GGA-PBE run on magnesium mercury zinc sulfide Mg2Hg3Zn3S8 [#156], lattice parameters set to Cd2Hg3Zn3S8 values finished: theoretical band gap = 0.38 eV
GGA-PBE run on cobalt nickel boride CoNiB2 [#11], uniaxial [001] strain of -2.4%, laterally clamped finished: theoretical band gap = 0.00 eV